First-principles data

At the HSEsol level, the (11-20) face of Fe2CoNi3 (No. 164) (4.9 Å film) (remark: doubtful: the cells may be in different spin or electronic states, so their differences needn't come from the stated change) shows a work function of 3.95 eV.
According to HSE12s, the (1 0 0) face of LaPtPdGa2 (No. 129) (6.5 Å film) (remark: doubtful: it includes the strain energy of another functional's geometry) has a surface energy of 1.17 J/m².
At the GGA-PBEsol level, neutral Li in an interstitial position (Li_{i}) in CsFeMo2O8 (No. 147) (36-atom cell) (remark: not the ground state) shows a net spin moment of the cell of 14 μB and a largest spin moment on one atom of 3.759 μB.
At the N12 level, the (10-10) surface of MgAgCl3 (P-31m) (11.4 Å film) shows an electron affinity of 3.93 eV.
According to DFT-LDA, the (0001) face of scandium(III) telluride (No. 167) (13.2 Å film) has an electron affinity of 5.20 eV.
According to MACE-MPA-0 (machine-learned potential), the (11-20) face of Ti4Co3Pd (No. 166) (10.6 Å film) has a surface energy of 1.65 J/m².
According to HISS, the (1 0 0) face of HfNi8 (No. 139) (7.6 Å film) (remark: doubtful) has a work function of 4.39 eV.
According to HSE06 hybrid DFT, Cd-site Rh (Rh_{Cd}) in cinnabar-phase cadmium telluride (1 in 12) (remark: doubtful: the run may have ended in a false, metastable or unconverged electronic or spin state) has a calculated widest gap near the Fermi level of 0.291 eV, a calculated gap between filled and empty levels of 0.000 eV, a net spin moment of the cell of 0.250 μB and a largest spin moment on one atom of 0.206 μB. Experiment gives undoped CdTe (phase not stated) a band gap of 1.5 eV (unstressed).